Calculated properties

According to ωB97X-D3(BJ), gaseous RuCpH(CO)2⁺ (doublet, cation of: dicarbonyl(cyclopentadienyl)hydridoruthenium) has a cyclopentadienyl–ruthenium–hydrogen angle of 106 °.